Computed values

[PBEsol ΔSCF on r²SCAN+rVV10 geometries] monoclinic HfO2(-111) hydroxylated to 2.3 bridged and 2.3 terminal OH groups/nm², surface Hf atom (bonded to 7 O and H; 2.0 Å below the adsorbate-free surface's top heavy atom) beside intact adsorbed trisilylamine, at a coverage of 0.76/nm² (remark: its lab check passed, but had no case like this; less sure for a transition metal in a compound): ΔE_B(Hf 4f7/2) relative to the substrate line = 0.16 eV
[PBEsol ΔSCF on r²SCAN+rVV10 geometries] amorphous SiO2 with 4.1 OH per nm², Hf atom (in C7H11HfN; bonded to N and 5 C, and to 2 O of the surface) of the adsorbed product of the step O-H* + O-Hf(C5H5)(NMe2)2* → (O)2Hf(C5H5)(NMe2)* + HNMe2 (earlier: HfCp(NMe2)3 binds at O-H and loses NMe2 as HNMe2), coverage 0.69 per nm² (remark: not checked against measurements; one small patch, and a learned potential made the glass; the surface is metastable, as it has a lower form; the product may have lower forms; less sure for a transition metal in a compound): Hf 4f7/2 XPS chemical shift relative to hafnium bonded to 3 N and 5 C in gaseous cyclopentadienyl tris(dimethylamino)hafnium = 1.95 eV